DFT results

o-hafnium(IV) oxide (No. 29), Ti_Hf, charge +2, spin 1, about C1 symmetry, nucleus: Hf with 7 O at 2.09 to 2.21 Å, 2.17 Å from the atom with the most spin by r2SCAN on HSE06 geometries (remark: a lower, rearranged state exists; the electron may be partly the host's own) -> net spin on the atom (in its Voronoi cell) -0.013 electrons